Computed values

diffusive transport of silicon along the Σ5[001](310) symmetric tilt GB in tungsten (bcc) by PBEsol (remark: the same calculation in r2SCAN missed its lab check) → segregation energy, E_seg, with respect to the most stable bulk site in W (negative for attraction) -0.95 eV
H diffusion along the coincidence interface of W(001) with TiN(001), matched at 8:9 surface cells, rotated by 45°, TiN strained by -0.2% and -0.2% by RPBE (remark: the same calculation in r2SCAN missed its lab check; an idealized interface) → segregation energy, E_seg, with respect to the most stable bulk site in W (negative for attraction) -1.15 eV